DFT results

W₂IrCo [I4/mmm] | DFT-PBEsol | elastic stiffness coefficient c13 225.8 GPa | elastic stiffness coefficient c33 560.7 GPa | elastic stiffness coefficient c44 207.8 GPa | direction-averaged ωp 6.668 eV | Drude plasma frequency for light polarized in the basal plane 6.906 eV | Drude ħω_p (c-axis component) 6.163 eV
B₃N₂As [R32] | rev-vdW-DF2 | elastic stiffness coefficient c13 7.48 GPa | elastic stiffness coefficient c33 25.81 GPa | elastic stiffness coefficient c44 1.24 GPa | Poisson's ratio (Hill) 0.237
La₂AsBi [R3̄m] | DFT-PBEsol | elastic stiffness coefficient c13 47.72 GPa | elastic stiffness coefficient c33 90.20 GPa | elastic stiffness coefficient c44 51.22 GPa | Poisson's ratio (Hill) 0.269 | polycrystalline longitudinal sound velocity 3.790 km/s | S-wave velocity of the polycrystalline material 2.130 km/s
TiSi₅C₆ [R3] | DFT-PBEsol | elastic stiffness coefficient c13 105.2 GPa | elastic stiffness coefficient c33 358.7 GPa | elastic stiffness coefficient c44 122.2 GPa | Poisson's ratio (Hill) 0.243 | polycrystalline longitudinal sound velocity 10.63 km/s | S-wave velocity of the polycrystalline material 6.191 km/s
GaAl₄P₂As₃ [I4̄m2] | DFT (LDA) | elastic stiffness coefficient c13 58.58 GPa | elastic stiffness coefficient c33 122.8 GPa | elastic stiffness coefficient c44 58.96 GPa | Poisson's ratio (Hill) 0.258 | Vickers hardness predicted by an empirical model 6.978 GPa | polycrystalline longitudinal sound velocity 6.254 km/s
CdB2TiO6 [R-3] | DFT-PBEsol | elastic stiffness coefficient c13 98.35 GPa | elastic stiffness coefficient c33 158.9 GPa | elastic stiffness coefficient c44 47.91 GPa | Poisson's ratio (Hill) 0.308 | polycrystalline longitudinal sound velocity 7.197 km/s | S-wave velocity of the polycrystalline material 3.788 km/s
HfNbSiN [R3m] | DFT-PBEsol | elastic stiffness coefficient c13 170.7 GPa | elastic stiffness coefficient c33 247.1 GPa | elastic stiffness coefficient c44 87.54 GPa | direction-averaged ωp 4.087 eV | Drude plasma frequency for light polarized in the basal plane 4.320 eV | Drude ħω_p (c-axis component) 3.576 eV
RbAgTe [P6₃/mmc] | DFT-PBEsol | elastic stiffness coefficient c13 10.73 GPa | elastic stiffness coefficient c33 26.58 GPa | elastic stiffness coefficient c44 11.56 GPa | Poisson's ratio (Hill) 0.259 | polycrystalline longitudinal sound velocity 2.994 km/s | S-wave velocity of the polycrystalline material 1.708 km/s
Ti₂WCu [P4/mmm] | DFT-PBEsol | elastic stiffness coefficient c13 117.3 GPa | elastic stiffness coefficient c33 225.8 GPa | elastic stiffness coefficient c44 66.31 GPa | direction-averaged ωp 4.791 eV | Drude plasma frequency for light polarized in the basal plane 4.872 eV | Drude ħω_p (c-axis component) 4.625 eV
NiCuAl₂ [P3m1] | DFT-PBEsol | elastic stiffness coefficient c13 84.73 GPa | elastic stiffness coefficient c33 251.0 GPa | elastic stiffness coefficient c44 49.61 GPa | direction-averaged ωp 6.124 eV | Drude plasma frequency for light polarized in the basal plane 5.775 eV | Drude ħω_p (c-axis component) 6.769 eV
NaIrTe₂ [P3̄m1] | SG4 | elastic stiffness coefficient c13 32.07 GPa | elastic stiffness coefficient c33 46.93 GPa | elastic stiffness coefficient c44 22.02 GPa | Poisson's ratio (Hill) 0.268 | polycrystalline longitudinal sound velocity 3.316 km/s | S-wave velocity of the polycrystalline material 1.867 km/s
Ga₆N₅As [P31m] | DFT-PBEsol | elastic stiffness coefficient c13 78.49 GPa | elastic stiffness coefficient c33 319.9 GPa | elastic stiffness coefficient c44 73.42 GPa | Poisson's ratio (Hill) 0.264 | Vickers hardness predicted by an empirical model 13.07 GPa | polycrystalline longitudinal sound velocity 6.670 km/s